* W [Im-3m], (111) surface, 7.3 Å film: PBE density of states within about 0.2 eV of the Fermi level 0.913 states/eV per atom
* TiTaSi4 [P2_1/m], (010) facet, 5.3 Å thick: RPBE density of states within about 0.2 eV of the Fermi level 0.474 states/eV per atom
* GeSb2Te4 [R-3m], (10-11) facet, 11.0 Å thick: PBEsol density of states within about 0.2 eV of the Fermi level 0.492 states/eV per atom
* NiCu [P-6m2]: PBEsol (remark: doubtful) density of states within about 0.2 eV of the Fermi level 0.824 states/eV per atom, spin polarisation near the Fermi level -22.55 %, largest spin moment on one atom 0.179 μB